Calculated properties

1. hydroxylated α-Al2O3(0001), with 15.3 bridging OH per nm², ordered monolayer of the aminosilane C15H36N2Si (O-H* + R-SiMe2(NMe2) → O-SiMe2R* + HNMe2, R = 11-aminoundecyl), 2.56 molecules per nm², 2 per cell: rev-vdW-DF2 (remark: this kind of calculation missed its lab check; such changes were mostly too negative) work function change upon coating (vacuum level shift, no band bending) 0.49 eV
2. bare (10-10) surface of AlN, ordered monolayer of the carboxylic acid C3H6O2 (R-COOH → RCOO* + H*, R = ethyl, H* on a surface anion), 2.59 molecules per nm², 2 per cell: optB88-vdW on rev-vdW-DF2 geometries (remark: this kind of calculation missed its lab check; such changes were mostly too negative) work function change upon coating (vacuum level shift, no band bending) -1.63 eV
3. pristine (100) facet of Cu, ordered monolayer of the thiol C6HF5S (R-SH → RS* + ½ H2, R = pentafluorophenyl), 3.16 molecules per nm², 2 per cell: BEEF-vdW on rev-vdW-DF2 geometries (remark: this kind of calculation missed its lab check; without the metal adatoms that real thiolates bind; such changes were mostly too negative) work function change upon coating 0.51 eV
4. clean rutile SnO2(110) slab, ordered monolayer of the carboxylic acid C7HF5O2 (R-COOH → RCOO* + H*, R = pentafluorophenyl, H* on a surface anion), 1.86 molecules per nm², 2 per cell: rev-vdW-DF2 (remark: this kind of calculation missed its lab check; sensitive to the slab's thickness; such changes were mostly too negative) work function change upon coating (vacuum level shift, no band bending) -1.06 eV